{"compound": "monoclinic Mg7Si4O16H2", "space_group": "#5", "method": "SCAN", "remark": "in the model cell's axes, which needn't be the real crystal's", "elastic constant C11 [GPa]": 274, "elastic constant C12 [GPa]": 67.9, "elastic constant C13 [GPa]": 93.1, "elastic constant C33 [GPa]": 297, "elastic constant C44 [GPa]": 96.3, "elastic constant C66 [GPa]": 89.3}